According to r²SCAN+rVV10, the reaction O-[C3H9Si]* + Mn(iPr-amd)2 → O-Mn(iPr-amd)* + [C3H9Si]iPr-amd (Mn(iPr-amd)2 = bis(N,N'-diisopropylacetamidinato)manganese) at a full inhibitor layer of (dimethylamino)trimethylsilane (bound by SiMe3(NMe2) + H* → SiC3H9* + C2H7N; 2.8 per nm²) on amorphous SiO2 with 4.1 OH per nm² (1.45 nm² cell) (remark: an unconfirmed saddle; one patch of a glass that a learned potential made; the slab has a lower form) has a d(Si–N) of the reacting pair at the TS of 2.59 Å, a d(Mn–O) of the reacting pair at the TS of 2.32 Å, a d(Si–O) of the reacting pair at the TS of 1.81 Å, a reacting Mn-N distance at the transition state (shorter of two) of 2.11 Å and a transition-state Mn-N distance of the reacting pairs, longer of the two of 2.36 Å.